Simulation summary

| Formula | Symmetry | System | lab value | Functional | Remark | Result |
|---|---|---|---|---|---|---|
| Au3Ca2Sr | P4/mmm, no. 123 | (101) facet, 3.4 Å thick | - | MS-B86bl | - | near-Fermi-level density of states (DOS, window half-width ≈ 0.2 eV) 0.660 states/eV per atom |
| Ag3Au4Pd | I4/mmm, no. 139 | (100) facet, 6.1 Å thick | - | HSE12s | doubtful: it includes the strain energy of another functional's geometry | surface formation energy 0.96 J/m2 |
| PbSSnTe | Pmmm, no. 47 | - | - | r²SCAN | - | Te–neighbour distance averaged over the 6 closest atoms 3.103 angstrom |
| Heusler FeCo2Ge | Fm-3m | - | - | PBEsol+DMFT | - | largest long-lived d-shell local moment in the paramagnetic state 2.573 μ_B; max. instantaneous d moment 2.761 μ_B |
| TiPdCuIn | F-43m | (110) surface, 6.7 Å film | - | r²SCAN | - | surface formation energy 1.56 J/m2 |
| In2Pd7Sr3 | R-3m, no. 166 | Ba_Sr (20-fold site), on 1 of 12 sublattice sites | - | rMS-RPBEl | doubtful: it includes the strain energy of another functional's geometry | substitution energy E_sub 0.18 eV |
| Co2PdSb4Ti8 | C2, no. 5 | Ta_Ti, on 1 of 16 sublattice sites | - | r²SCAN | - | near-Fermi-level density of states (DOS, window half-width ≈ 0.4 eV) 0.844 states/eV per atom |
| Mg7Ga4 | P-6m2 | neutral Mg interstitial, 33-atom cell, Mg-rich | - | r²SCAN | - | energy of formation 0.64 eV |
| Y4RhAl | F-43m | - | - | GGA-PBEsol | - | near-Fermi-level density of states (DOS, window half-width ≈ 0.4 eV) 0.850 states/eV per atom |
| BiBrO2Sr | P21/m, no. 11 | (010) facet, 6.4 Å thick | - | PBEsol+D3(BJ) | doubtful: the cell's symmetry or starting geometry may have kept it from a lower structure | E_vac − E_CBM 2.07 eV |
| CoMg6Sn2 | P-62m, no. 189 | neutral Sn_Mg (13-fold site), supercell size: 27 atoms | - | HSE06 | - | near-Fermi-level density of states (DOS, window half-width ≈ 0.4 eV) 0.309 states/eV per atom; degree of spin polarisation around EF -0.01 %; maximum spin magnetic moment on a single atom 1.763 μ_B |
| C2HfSiZr3 | Cmcm, no. 63 | - | - | GGA-PBEsol | - | near-Fermi-level density of states (DOS, window half-width ≈ 0.4 eV) 0.466 states/eV per atom; Hill shear modulus 104.4 GPa; isotropic Young's modulus in the Voigt–Reuss–Hill (VRH) scheme 261.4 GPa; maximum zone-centre phonon frequency ω_max of the modelled cell 575.0 cm-1; formation energy referenced to the Cmcm phases of Zr4SiC2 and Hf4SiC2 3.287 meV atom⁻¹; νH 0.252 |
| GeHf2 | I4/mcm, no. 140 | Ge-site vanadium, on 1 of 8 sublattice sites | - | rev-vdW-DF2 | doubtful: it includes the strain energy of another functional's geometry | substitution energy E_sub 3.01 eV |
| LaNiSiN | P4/nmm | P substituting for N, 1 in 8 | - | HSEsol | - | near-Fermi-level density of states (DOS, window half-width ≈ 0.4 eV) 0.348 states/eV per atom |
| CoF6Pt | R-3, no. 148 | - | - | GGA-PBEsol | - | magnetic moment per atom 0.38 μ_B/atom |
| AgCa3S8Y3 | R-3m, no. 166 | neutral V_Y, 30 atoms per supercell, pure elements as reference | - | GGA-PBEsol | - | energy of formation 5.54 eV |
| CN4Ta5 | P-6m2, no. 187 | - | - | r2SCAN+SOC | - | near-Fermi-level density of states (DOS, window half-width ≈ 0.4 eV) 0.302 states/eV per atom |
| AlGa8Pd6 | R-3, no. 148 | (0001) facet, 10.3 Å thick | - | GGA-PBEsol | - | electron work function 4.39 eV |
| Ba2MgGa7 | P-4m2 | - | - | HISS | - | near-Fermi-level density of states (DOS, window half-width ≈ 0.4 eV) 0.225 states/eV per atom |
| MoSe4Te2W2 | Cm, no. 8 | - | - | rev-vdW-DF2 | doubtful | electron band mass 0.57 m_e |
| spinel GeNi2O4 | - | Br_O, on 1 of 16 sublattice sites | - | r2SCANh | - | calculated maximum bandgap in the neighbourhood of the Fermi energy 0.793 eV; calculated energy gap between occupied and unoccupied states 0.793 eV; total spin magnetic moment of the cell 15 μ_B; maximum spin magnetic moment on a single atom 1.717 μ_B |
| ClI2Li3 | Imm2, no. 44 | neutral V_Cl, supercell size: 30 atoms | - | HSE06 | - | average outward breathing displacement of the defect's nearest neighbours 0.036 angstrom; maximum host-atom displacement 0.176 angstrom |
| Ga-III | I4/mmm, no. 139 | (100) facet, 11.2 Å thick | Ga (Cmce): work function 4.12 eV (photoelectric) | HSE12s | - | electron work function 4.14 eV |
| GaSrZn | Imm2, no. 44 | - | - | GGA-PBEsol | - | wavenumber of the lowest-lying optical phonon at the Brillouin zone centre (negative if imaginary) 58.56 cm-1 |